{"formula": "OH-terminated m-HfO2(-111) (terminal OH: 2.3 nm⁻², bridging OH: 2.3 nm⁻²)", "case": "Hf atom (in C7H12HfNO; bonded to O, N and 5 C, and to 2 O of the surface) of the adsorbed product of the step O-Hf(C5H5)(NMe2)2* + H2O → O-Hf(C5H5)(NMe2)(OH)* + HNMe2 (earlier: HfCp(NMe2)3 binds at O-H and loses NMe2 as HNMe2), areal coverage of 0.76 per square nanometer", "xc": "r²SCAN ΔSCF on r²SCAN+rVV10 geometries", "remark": "its lab check passed, but had no case like this; its calibration, in a metal, may not carry over; the product may have lower forms; less sure for a transition metal in a compound", "core-level Hf 4f7/2 binding energy (from the vacuum level of the adsorbate-free surface, calibrated to one measured line) [eV]": 21.22}
{"formula": "a-SiO2 with OH coverage of 4.1 nm⁻²", "case": "Hf atom (in ClHHfO; bonded to O and Cl, and to 3 O of the surface) of the adsorbed product of the step (O)2HfCl2* + H2O → (O)2HfCl(OH)* + HCl (earlier: HfCl4 binds at O-H and loses Cl as HCl, then the grafted group loses Cl as HCl to another O-H), areal coverage of 0.69 per square nanometer", "xc": "HSE06 ΔSCF on r²SCAN+rVV10 geometries", "remark": "its lab check passed, but had no case like this; one small patch, and a learned potential made the glass; the surface is metastable, as it has a lower form; its calibration, in a metal, may not carry over; the product may have lower forms; less sure for a transition metal in a compound", "core-level Hf 4f7/2 binding energy (from the vacuum level of the adsorbate-free surface, calibrated to one measured line) [eV]": 23.09}